monoclinic AgMgO₆SSe (space group Cm) by r2SCAN+D3(BJ) (remark: doubtful: the cell and its end members may not have kept one structure) -> alloy formation enthalpy from the C2/m parent compounds MgAgSe₂O₆ and MgAgS₂O₆ 38.23 meV per atom